PBEsol predicts that NaZnAs (No. 129) (-1.5% equibiaxial strain in (001)) has a V/N of 20 Å³/atom.
LDA gives KMgP (No. 129) a V/N of 24 Å³/atom.